First-principles data

Q: What does PBEsol give for the (100) surface plane of orthorhombic aluminium arsenate (space group Cmmm) (thickness t = 15.0 Å)?
A: The work function is 7.66 eV.

Q: What does r²SCAN+rVV10 give for monoclinic ordered W0.25Mo0.75Se0.5Te1.5 (space group Cm)?
A: The cell length a is 28.45 Å, the unit-cell parameter b is 3.480 Å and the c-axis length is 6.028 Å.

Task: estimate the r²SCAN+SOC result for the (100) surface plane of monoclinic lanthanum aluminum germanide La8Al2Ge (space group C2/m) (thickness t = 8.8 Å) (remark: doubtful: it includes the strain energy of another functional's geometry).
Answer: surface formation energy 0.96 J/m^2

Task: estimate the TASK result for a neutral oxygen vacancy (site 2 of 3) in a sheet of diarsenic trioxide (20-site supercell).
Answer: VBM depth below vacuum 5.34 eV

Task: estimate the r²SCAN result for a (311)-oriented film of IrSn2 intermetallic (≈8 Å thick, Sn → Ga substitution at the outermost Sn sites).
Answer: work function 4.62 eV

Task: estimate the HISS result for the (010) surface plane of orthorhombic Ti2Ru intermetallic (space group Cmcm) (thickness t = 13.2 Å).
Answer: work function 4.14 eV

Task: estimate the r²SCAN result for trigonal In3Al3P5Sb (space group P3m1).
Answer: cell length a 4.084 Å and c-axis length 20.25 Å

Q: What does r²SCAN give for Ba2LiAg3In4 (space group P-4m2)?
A: The formation energy per atom is -0.36 eV per atom.

Task: estimate the r²SCAN result for a neutral Zn interstitial in YRu2Zn2C (space group P4/mmm) (24-atom cell).
Answer: maximum host-atom displacement Δr_max 0.459 Å

Task: estimate the PBEsol result for the (11-20) surface of HfZrCS (space group R3m) (8.4 Å film).
Answer: DOS within ~0.2 eV of E_F 0.461 states/eV per atom

Q: What does WC give for the (100) surface plane of tetragonal YPd5Al2 intermetallic (space group I4/mmm) (thickness t = 10.2 Å) (remark: doubtful: it includes the strain energy of another functional's geometry)?
A: The surface formation energy is 1.72 J/m^2.

Q: What does LDA give for a neutral Al-on-Ga antisite in a sheet of GaAlSe3 (60-atom cell)?
A: The electron affinity (EA) is 4.35 eV.